crystal  space group  system  functional  room-temperature resistivity [μΩ cm]
LiMgPdSn  No. 216  -  GGA-PBEsol  8.1
CoGa<sub>2</sub>  No. 123  -  GGA-PBEsol  9.4
TaZr3C2N2  P-6m2  on the lattice of TaNb3C2N2  r2SCAN meta-GGA  28.8
Ti<sub>2</sub>InZn  No. 123  -  GGA-PBEsol  32.4